Calculated properties

With DFT (r2SCAN), we obtain for a Fe_Cu center in TiWNiCu [P4mm, No. 99] (1/8 substitution) a cell parameter a of 2.670 Å, a c lattice constant of 7.540 Å, a mean dopant–neighbour distance over the 12 closest atoms of 2.682 Å and a change in cell volume per atom of -0.223 %.
Calculations on a H_i^0 center in Ba2SeH2 [P-3m1, No. 164] (cell size N_atoms = 30) with DFT (PBEsol) yield a calculated largest spacing between adjacent energy levels near the Fermi level of 2.077 eV and a calculated E_LUMO − E_HOMO of 0.000 eV.
With DFT (PBEsol), we obtain for a film with its surfaces parallel to the (100) planes of Fe4Ni5 (~11 Å thick ({110} of the parent cubic lattice), outermost Fe replaced by Ru) a ⟨d_NN⟩ of 2.419 Å, a thickness t measured between outermost atomic centres of 9.972 Å and a minimum distance d_min from a substitution site to any atom in the rest of the slab of 2.456 Å.
With MACE-MPA-0 (machine-learned potential), we obtain for Ir4MgZnAl2 [I4/mmm, No. 139] a G_Hill of 111.7 GPa, a polycrystalline Young's modulus (Hill) of 285.9 GPa, a maximum phonon frequency at Γ (simulation cell) of 353.7 cm^-1, an excess enthalpy over a mechanical mixture of P4/mmm Ir2ZnAl and P4/mmm Ir2MgAl of -3.817 meV per atom, a Poisson's ratio (Voigt–Reuss–Hill average) of 0.279 and a speed of sound (longitudinal, polycrystalline) of 5.192 km/s.
Calculations on a V_Rh^0 center in YRhAl5 [P4/mmm, No. 123] (56-site supercell, all Δμ = 0 relative to the elemental phases) with r2SCAN+rVV10+SOC (remark: doubtful) yield a formation enthalpy of 4.09 eV.
With r2SCAN+SOC, we obtain for a V_Hf^0 center (next to 12 Al and 4 Hf) in Hf3WAl8 [Cm, No. 8] (36-site supercell, all Δμ = 0 relative to the elemental phases) (remark: doubtful: it includes the strain energy of another functional's geometry) a formation enthalpy of 3.22 eV.
Calculations on a Pt_Ni center (4-fold site) in Ni5B3 [Fmmm, No. 69] (1/20 substitution) with DFT (PBEsol) yield a density of states within about 0.4 eV of the Fermi energy of 0.517 states/eV per atom.
With HISS, we obtain for the (110) surface of UTi2O6 [C2/m] (3.4 Å film) a calculated E_g of 3.31 eV.